Calculated properties

a photodiode's simulation (drift-diffusion, with HSE06's gap and AMSET on r2SCAN's bands) gives CsGaSb2 in Pna2_1 (wavelength: 670, thickness: 2000, diameter: 20, bias: 3, gap: HSE06, bands: semilocal) (remark: for evenly absorbed light, since the calculation absorbs none) a photodiode f<sub>3dB</sub> of 1.04 GHz and a saturation current density J<sub>sat</sub> of 185.0 A/cm².